First-principles data

Sn4Ni3PdSr2 (space group P-4m2) / SOGGA11 / D(E) averaged from about 0.4 eV below to about 0.4 eV above EF: 0.621 states/eV per atom
Ni5CoFe2 (space group Pbam) / PBEsol / D(E) averaged from about 0.4 eV below to about 0.4 eV above EF: 0.807 states/eV per atom / spin polarization near EF: -51.43 % / max. atomic spin moment ms: 2.797 μ_B
Ir2Sc3Mg (space group P4/mmm), Cd(Mg), site fraction 1/4 / r²SCAN / D(E) averaged from about 0.4 eV below to about 0.4 eV above EF: 0.473 states/eV per atom
HoNi4Au (space group F-43m), Fe substituting for Ni, 25% Fe / HISS / D(E) averaged from about 0.4 eV below to about 0.4 eV above EF: 0.352 states/eV per atom / spin polarization near EF: 3.12 % / total magnetization of the cell: 8.601 μ_B / max. atomic spin moment ms: 3.888 μ_B